Simulation summary

| Crystal | Space group | System | Theory | Remark | Result |
|---|---|---|---|---|---|
| TaNbAsP | Imm2 | - | PET-MAD-S 1.6 (machine-learned potential) | - | ΔHf -0.88 eV/atom |
| m-zirconium(IV) oxide | - | substitutional nitrogen impurity at the oxygen site (4-fold site), doped with 12.5% nitrogen | DFT (LDA) | - | cell spin magnetic moment 1 μB; maximum local spin moment 0.715 μB |
| scandium aluminum indium nitride (Sc3AlIn2N6) | Cm | - | DFT (r2SCAN) | - | atomic volume 11.4 Å^3/atom |
| indium aluminum antimonide (InAlSb2) | P3m1 | neutral missing indium atom, 36-atom supercell, elemental reference states | DFT (PBEsol) | - | formation energy E_f 1.93 eV |
| (11-20) Pb2SSe surface | P3m1 | d_slab = 7.6 Å | DFT (PBE) | - | electron affinity 3.01 eV |
| Sn4S3Se5 | Pm | sheet, 2 layers | rev-vdW-DF2 | doubtful | conduction-band effective mass 0.33 m0 |
| α-Cs3Sb2Cl9 | P321 | Te substituting for Cl (5-fold site), 1 in 18 | DFT (PBEsol) | - | cell parameter a 7.701 Å; length of lattice vector c 9.226 Å; mean dopant-site bond length (CN = 2) 2.862 Å; lattice volume change on a per-atom basis 3.062 % |
| Fe-W-Ni compound Fe2W2Ni | Cmmm | - | DFT (PBE) | doubtful: it includes the strain energy of another functional's geometry | ΔE_mix vs. Fmmm Fe4Ni and Fmmm W4Ni 77.14 meV/atom |
| Li-Ag-Sn compound Li2AgSn2 | I4_1/amd | - | PBE+D3 | - | ΔHf -0.32 eV/atom |
| NbMoS2Se2 | P3m1 | - | PBE+D3(BJ) | doubtful | average DOS within approximately ±0.4 eV of the Fermi level 0.386 states/eV per atom |
| hafnium zirconium titanium nitride (HfZrTiN3) | P3m1 | substitutional fluorine impurity at the nitrogen site (next to 3 Hf and 3 Zr), sublattice concentration 1/12 | DFT (LDA) | - | average DOS within approximately ±0.4 eV of the Fermi level 0.370 states/eV per atom |
| platinum palladium germanide (PtPdGe2) | Pmc2_1 | (010) slab, d_slab = 18.4 Å | DFT (PBEsol) | - | mean nearest-neighbour distance 2.471 Å; film thickness measured between the outermost atomic centers 17.09 Å; shortest nearest-neighbor distance 2.432 Å |